{"compound": "Li4(BH4)(NH2)3", "space_group": "I213, cubic", "method": "hybrid DFT (HSE06)", "computed band gap Eg [eV]": 5.23}
{"compound": "Ca10Pt7Si3", "space_group": "P63/mcm", "method": "DFT (r2SCAN)", "computed band gap Eg [eV]": 0.00}
{"compound": "BaMg2F7", "space_group": "Cmmm, orthorhombic", "method": "hybrid DFT (HSE06)", "computed band gap Eg [eV]": 1.84}
{"compound": "Y3AuIn3Ge2", "space_group": "P-62m, hexagonal", "method": "DFT (r2SCAN)", "computed band gap Eg [eV]": 0.00}
{"compound": "KBeMnTe3", "space_group": "Cmcm", "method": "hybrid DFT (HSE06)", "computed band gap Eg [eV]": 0.00}
{"compound": "Na2ZnB6O11", "space_group": "C2/c", "method": "hybrid DFT (HSE06)", "computed band gap Eg [eV]": 6.71}
{"compound": "CaPdSn", "space_group": "P-62m", "method": "hybrid DFT (HSE06)", "computed band gap Eg [eV]": 0.00}
{"compound": "Cs4PdGe2O7", "space_group": "P-1", "method": "DFT (r2SCAN)", "computed band gap Eg [eV]": 2.38}